How well do first-principles methods describe Ca3Pd2 (R-3)?

Lattice constant c. Experiment gives 16.9 Å (hR45). Calculations give 16.89 Å with DFT-r2SCAN.

Lattice constant a. Measurements give 8.939 Å (hR45). Calculations give 8.92 Å with DFT-r2SCAN.